Q: What does optB88-vdW//r2SCAN+rVV10 give for the reaction C4H10O3P* → C4H10O2P* + O* at a full inhibitor layer of butylphosphonic acid (bound by BuPO3H2 → PC4H10O3* + ½ H2; 5.4 per nm²) on bare Co(0001) (1.47 nm² cell) (remark: r2SCAN+rVV10 missed its lab check on layers' densities and losses; the products may lie far above their lowest places)?
A: The reaction energy ΔE, products in the adsorbed state is 1.49 eV.

Q: What does r2SCAN+rVV10 give for the reaction Si-H* + Ru(dmbd)(CO)3 → Si-Ru(CO)3(dmbd·H)* (Ru(dmbd)(CO)3 = tricarbonyl(2,3-dimethylbutadiene)ruthenium) on Si(100)-(2×1), with one NH2 and one H on each dimer, and every NH2 on the same side of the row (1.18 nm² cell) (remark: not checked against measurements)?
A: The E(adsorbed products) − E(separated reactants) is -0.17 eV.

Task: estimate the optB88-vdW//r2SCAN+rVV10 result for the reaction Ru(C6H6)(chd) → Ru(chd)* + C6H6* (Ru(C6H6)(chd) = (benzene)(1,3-cyclohexadiene)ruthenium) on clean copper (111) surface (surface cell area 0.88 nm²) (remark: not checked against measurements).
Answer: E(adsorbed products) − E(separated reactants) -0.66 eV

Q: What does r2SCAN+rVV10 give for the reaction TiBr4 → TiBr3* + Br* at a full inhibitor layer of (dimethylamino)trimethylsilane (bound by SiMe3(NMe2) → SiC5H14N* + ½ H2; 1.9 per nm²) on clean ruthenium (0001) surface (surface cell area 1.57 nm²) (remark: not checked against measurements; the inhibitors move aside, over an unknown barrier)?
A: The E(adsorbed products) − E(separated reactants) is -2.81 eV.

Task: estimate the HSE06-D3(BJ)//r2SCAN+rVV10 result for the reaction [C6H6N]* + HfCl4 → Cl* + [C6H6N]HfCl3 at a full inhibitor layer of aniline (bound by aniline + NH2* → C6H6N* + NH3; 3.8 per nm²) on aminated monoclinic HfO2(001), with 3.8 bridging NH2 and 3.8 bridging OH per nm² (1.06 nm² cell) (remark: not checked against measurements; in the adsorbed product the ligand only bridges to the surface; the slab has a lower form).
Answer: E(adsorbed products) − E(separated reactants) -0.49 eV

Q: What does rev-vdW-DF2//r2SCAN+rVV10 give for the reaction O-H* + MoCl5 → O-MoCl4* + HCl at a full inhibitor layer of (dimethylamino)dimethyl(3,3,3-trifluoropropyl)silane (bound by SiMe2(C2H4CF3)(NMe2) + H* → SiC5H10F3* + C2H7N; 2.1 per nm²) on amorphous SiO<sub>2</sub> with 4.1×10¹⁴ OH/cm² (surface cell area 1.45 nm²) (remark: not checked against measurements; one patch of a glass that a learned potential made; the slab has a lower form)?
A: The E(adsorbed products) − E(separated reactants) is 0.70 eV and the reaction energy to the fully separated products, referenced to the separated reactants is 0.47 eV.

Task: estimate the rev-vdW-DF2//r2SCAN+rVV10 result for the reaction LaCp3 → La(C5H5)2* + C5H5* (LaCp3 = tris(cyclopentadienyl)lanthanum) on clean (100)-oriented TiN surface (surface cell area 1.16 nm²) (remark: not checked against measurements; the path was followed in a higher electronic state).
Answer: E(adsorbed products) − E(separated reactants) -0.72 eV

Task: estimate the rev-vdW-DF2//r2SCAN+rVV10 result for the reaction Mo(cht)(CO)3 → Mo(cht)(CO)2* + CO* (Mo(cht)(CO)3 = tricarbonyl(cycloheptatriene)molybdenum) at a full inhibitor layer of pyridine (bound by pyridine → C5H4N* + ½ H2; 4.7 per nm²) on bare W(110) (1.48 nm² cell) (remark: not checked against measurements; the inhibitors move aside, over an unknown barrier).
Answer: E(adsorbed products) − E(separated reactants) 0.03 eV

Task: estimate the r2SCAN+rVV10 result for the reaction MoOF4 → MoF4* + O* on bare cubic TaN(100), distorted (1.54 nm² cell) (remark: not checked against measurements; a structure isn't fully relaxed; its electronic state is in doubt; other bonds change too; the ideal slab's distortion is peculiar to this cell).
Answer: E(adsorbed products) − E(separated reactants) -7.44 eV

Task: estimate the RPBE//r2SCAN+rVV10 result for the reaction HfCp(NMe2)3 → Hf(NMe2)3* + C5H5* (HfCp(NMe2)3 = (cyclopentadienyl)tris(dimethylamido)hafnium) on clean (100)-oriented TiC surface (surface cell area 1.21 nm²) (remark: not checked against measurements).
Answer: reaction energy from the separated reactants to the adsorbed products, with the surface annealed 2.44 eV

Q: What does ωB97M-V//r2SCAN+rVV10 give for the reaction Ru(PhEt)(Et-chd·H)* + H2 → Ru(Et-chd·H)(H2)* + PhEt (with further changes of bonds) on β-Si3N4(0001) with 6.0 OH and 6.0 NH per nm², carrying the product of O-H* + Ru(PhEt)(Et-chd) → O-Ru(PhEt)(Et-chd·H)* (1.50 nm² cell) (remark: not checked against measurements; other bonds change too; the slab has a lower form)?
A: The reaction energy to the fully separated products, referenced to the separated reactants is 0.02 eV.

Task: estimate the HSE06-D3(BJ)//r2SCAN+rVV10 result for the reaction O-[C3H9Si]* + InCp → O-In* + [C3H9Si]C5H5 (InCp = (cyclopentadienyl)indium) at a full inhibitor layer of (dimethylamino)trimethylsilane (bound by SiMe3(NMe2) + H* → SiC3H9* + C2H7N; 2.7 per nm²) on amorphous Al<sub>2</sub>O<sub>3</sub> with 7.2×10¹⁴ OH/cm² (surface cell area 1.11 nm²) (remark: not checked against measurements; one patch of a glass that a learned potential made; the slab has a lower form).
Answer: E(adsorbed products) − E(separated reactants) 0.92 eV and reaction energy to the fully separated products, referenced to the separated reactants 1.75 eV

Q: What does r2SCAN+rVV10 give for the reaction O-H* + Mo(MeCp)(CO)2(NO) → O-Mo(CO)2(NO)* + MeCpH (Mo(MeCp)(CO)2(NO) = dicarbonyl(methylcyclopentadienyl)(nitrosyl)molybdenum) on Mo native oxide, modeled as a-MoO<sub>3</sub> with 4.1 OH/nm² (surface cell area 1.46 nm²) (remark: not checked against measurements; a structure isn't fully relaxed; one patch of a glass that a learned potential made)?
A: The reaction energy to the fully separated products, referenced to the separated reactants is -0.13 eV and the byproduct desorption energy, E<sub>des</sub> is 0.85 eV.